DFT results

Task: estimate the r²SCAN result for Nb6PtSn (Pm-3).
Answer: formation energy from the elements -0.30 eV atom⁻¹